Calculated properties

Task: estimate the r2SCAN+rVV10 result for Pt substituting for Pd (next to 4 Nb and 8 Pd) in ScNbPd6 [P4/mmm] (1 in 24).
Answer: substitution energy -0.47 eV